formula	space group	functional	density [g/cm³]	energy above competing phases [meV/atom]	cohesive energy [eV/atom]	states at Fermi level [per eV per atom]
hexagonal Cu2YSi	#194	DFT-r2SCAN	6.13	81	4.61	0.52